{"compound": "Ni3Cu2Ga", "space_group": "Cmmm", "system": "(010) surface, 10.9 Å film", "method": "BEEF-vdW", "density of states within about 0.2 eV of the Fermi energy [states/eV per atom]": 0.575}
{"compound": "tetragonal W₂RuNi", "space_group": "I4/mmm", "method": "GGA-PBEsol", "theoretical band gap E_g [eV]": 0.00}